Computed values

formula; space group; system; theory; remark; result
CaTc2O8; #164; -; vdW-DF2; -; bulk modulus B 16 GPa
CaICl; #12; -; r2SCAN+D3(BJ); -; "volumetric mass density 3.267 g/cm3; mean distance to the closest neighbouring atom 2.862 angstrom; a 27.01 angstrom; unit-cell parameter b 4.301 angstrom; c lattice constant 7.322 angstrom; lattice parameter β (conventional cell) 104.6 degrees"
Sc2TiB6; #191; -; DFT (PBEsol); without LO-TO splitting; highest-frequency Γ mode without LO–TO splitting 865 cm⁻¹
Rb2IBrF2; #63; -; rSCAN; doubtful: it includes the strain energy of another functional's geometry; formation enthalpy -1.99 eV atom⁻¹
V2TaC2; #15; -; OFR2; -; volume 11.1 Å3/atom
SnSiO4; #82; +4.5% biaxial (001) strain at constant perpendicular cell length; HSE06 hybrid DFT; -; "calculated direct band gap 5.215 eV; E_strain 8.242 meV per atom; average of the two in-plane principal stresses (tension taken as positive) 1.846 GPa"
TaPt; #51; -; r2SCAN meta-GGA; -; volume 16.2 Å3/atom
SrCaCl4; #123; (1,1) superlattice; PET-MAD-S 1.6 (machine-learned potential); -; "Hill shear modulus 13.33 GPa; VRH Young's modulus 36.17 GPa; ν_VRH 0.357; vL (polycrystal) 4.633 km s⁻¹; S-wave velocity of the polycrystalline material 2.186 km s⁻¹; elastic Debye temperature θD 244.9 K"